Computed values

m-HfO₂, Nb-Si pair (Nb_Hf–Si_Hf), charge 0, spin 1/2, about C1 symmetry, nucleus: Nb with 7 O at 2.01 to 2.27 Å, part of the defect and with the most spin by r2SCAN on HSE06 geometries -> ∫(ρ↑ − ρ↓) dV over the atom's Voronoi cell 0.737 electrons